Simulation summary

Task: estimate the r²SCAN+rVV10 result for an unsupported (101) nanosheet comprising 5 cationic layers of t-Hf0.5Zr0.5O2 (P42/nmc) (indexed on a 3.6 × 3.6 × 5.2 Å cell, Hf and Zr in alternate planes, 1×2 cell, bare) (remark: not checked against measurements).
Answer: cation interlayer distance d_1,2, counted from the higher-vacuum-level face 2.903 Å, cation interlayer distance d_2,3, counted from the higher-vacuum-level face 2.941 Å, cation interlayer distance d_3,4, counted from the higher-vacuum-level face 2.948 Å and cation interlayer distance d_4,5, counted from the higher-vacuum-level face 2.905 Å

Task: estimate the DFT-LDA result for Hf0.5Zr0.5O2 in the tetragonal P42/nmc phase with 12.5% titanium substitution on the cation sublattice (clamped to the polar phase's (001) plane at +2% biaxial strain, in its own lowest orientation, one quasi-random Hf14Zr14Ti4O64 cell) (remark: not checked against measurements; the tetragonal cell is distorted, and is tetragonal only on average).
Answer: ⟨ε_∞⟩ 5.45

Task: estimate the RPBE ΔSCF on r²SCAN+rVV10 geometries result for a surface Ni atom (bonded to 4 Si, and to O of the adsorbate; 0.1 Å above the adsorbate-free surface's top heavy atom) beside intact adsorbed HCOOH on clean (010)-oriented NiSi surface (Pnma convention, b shorter than a and c) (coverage 0.89 per nm²) (remark: its lab check passed, but had no case like this; the thin slab distorts; the surface is metastable, as it has a lower form).
Answer: Ni 2p3/2 chemical shift referenced to the substrate's own Ni 2p3/2 line -0.96 eV

Q: What does PBEsol ΔSCF on r²SCAN geometries give for a complex of a missing O atom and an Al atom occupying a Si lattice site in Si2N2O (No. 36) (charge +1, atom: N with 2 Si at 1.70 to 1.71 Å and 1 Al at 1.75 Å, 1.7 Å from the defect) (remark: such values missed their lab check)?
A: The N 1s XPS chemical shift relative to the defect-free host is 0.15 eV.